DFT results

formula  symmetry  case  theory  magnetic moment [μB/atom]
orthorhombic Co4Fe3Pt  Cmmm  under uniaxial strain of +2.4% in the [001] direction, other dimensions fixed  PBEsol  1.91